PbCaSe2 (P4/mmm, tetragonal) | HSE06 | assured Fermi surface complexity factor for electrons from HSE06: 1.7 | assured electron density-of-states effective mass (HSE06): 0.10 m_e | HSE06 minimum same-k energy spacing from the lowest conduction band to the next near the conduction band minimum (up to 5 eV): 1.27 eV | average effective mass of the heavier carrier (HSE06): 0.08 m_e
TlDySe2 (R-3m) | HSE06 (remark: without spin-orbit coupling) | assured Fermi surface complexity factor for electrons from HSE06: 6.9 | assured electron density-of-states effective mass (HSE06): 2.38 m_e | HSE06 minimum same-k energy spacing from the lowest conduction band to the next near the conduction band minimum (up to 5 eV): 0.01 eV